First-principles data

r²SCAN run on TiNi5Al2 [I4/mmm, no. 139] finished: absorption of a small sphere in water (400 to 700 nm) = 12 μm²/μm³, absorption of a small sphere in water (700 to 1350 nm) = 3.5 μm²/μm³
r²SCAN run on CsNaMoO4·2H2O [P212121, no. 19] finished: field gradient Vzz (Cs) = 4.55 ×10²¹ V/m², field gradient's asymmetry (Cs) = 0.25, quadrupole coupling size (Cs) = 0.378 MHz, highest NQR line (Cs) = 0.080 MHz, field gradient Vzz (Na) = 0.60 ×10²¹ V/m², field gradient's asymmetry (Na) = 0.99
r2SCAN+U run on CsMnZrF7 [Cmcm, no. 63] finished: theoretical least direct gap = 4.86 eV
r²SCAN run on FeCo6Pt12 [R-3, no. 148] finished: field gradient Vzz (Fe) = 0.34 ×10²¹ V/m², field gradient's asymmetry (Fe) = 0.00, field gradient Vzz (Co) = 5.39 ×10²¹ V/m², field gradient's asymmetry (Co) = 0.45, quadrupole coupling size (Co) = 54.8 MHz, highest NQR line (Co) = 11.5 MHz
r2SCAN+rVV10 run on AgPtSe4 [Imma, no. 74] finished: permittivity at 633 nm (ε1) = 15, permittivity at 633 nm (ε2) = 14
r²SCAN run on Mg4TaPd5 [P4/mmm, no. 123] finished: elastic constant (C11) = 202 GPa, elastic constant (C12) = 68.2 GPa, elastic constant (C13) = 98.9 GPa, elastic constant (C33) = 149 GPa, elastic constant (C44) = 75.8 GPa, elastic constant (C66) = 46.6 GPa
r²SCAN run on CuTiF6 [P-1, no. 2] finished: bulk modulus = 24 GPa
r2SCAN+rVV10 run on Ba2YSe3 [C2/m, no. 12] finished: interband ε2 (0.5 eV) = 5.4, interband ε2 (0.75 eV) = 1.9, interband ε2 (1 eV) = 1.1, interband ε2 (1.25 eV) = 0.66, interband ε2 (1.5 eV) = 0.39, interband ε2 (2 eV) = 0.28
r²SCAN run on Ca2RuIr3Si4 [P-4m2, no. 115] finished: absorption of a small sphere in water (400 to 700 nm) = 19 μm²/μm³, absorption of a small sphere in water (700 to 1350 nm) = 6.2 μm²/μm³
HSE run on CrSiO2 [P2/c, no. 13] finished: theoretical band gap = 0.00 eV
r2SCAN+rVV10 run on Cs4InSbBr12 [P4/mmm, no. 123] finished: electron density of states mass = 0.49 m_e, effective density of conduction states at 300 K = 8.5e+18 per cm³, distance to the next conduction band = 2.93 eV, hole mass = 1.7 m_e, hole density of states mass = 2.6 m_e, effective density of valence states at 300 K = 1.1e+20 per cm³
r²SCAN run on BaAuAlGe2 [I4mm, no. 107] finished: reflectance (450 nm) = 47 %, reflectance (550 nm) = 55 %, reflectance (633 nm) = 61 %, reflectance (650 nm) = 61 %